First-principles data

Compound  Space group  System  Method  Remark  Result
tetragonal Y₂RhSi₂  #127  -  r2SCAN+rVV10  -  average volume per atom 19 A^3/atom
orthorhombic ordered Cd₀.₂₅Mg₀.₇₅S  #25  -  HSE12  -  average volume per atom 23 A^3/atom
Ga2AlN3  P-3m1  -  PET-MAD-S 1.6 (machine-learned potential)  -  lattice thermal conductivity (κxx + κyy + κzz)/3 at 300 K 11.49 W/m-K; lattice contribution to the thermal conductivity normal to the c axis at 300 K 11.15 W/m-K; c-axis κ_lat at 300 K 12.16 W/m-K; lattice thermal conductivity (κxx + κyy + κzz)/3 at 300 K with one isotope per element 11.56 W/m-K
trigonal GaAl₅PAs₅  #156  -  GW (G₀W₀@r2SCAN)  -  calculated direct band gap 2.395 eV
tetragonal K₄Na₃AgO₄  #121  -  PBEsol  doubtful  orientationally averaged effective hole mass (harmonic average) 2.668 m_e
tetragonal PdPtNi₂Ge₂  #99  -  PET-OMat-S (machine-learned potential)  -  formation enthalpy -0.4 eV atom⁻¹
rhombohedral MgSnBr₆  #148  (0001) in-plane biaxial strain of -3%  r2SCAN  without LO-TO splitting  highest-frequency Γ mode without LO–TO splitting 226 cm-1
Cd3MgS2Te2  P3m1  at 6 GPa  HSE06  -  lowest Γ-point phonon frequency excluding acoustic modes (imaginary reported as negative) 16.96 cm-1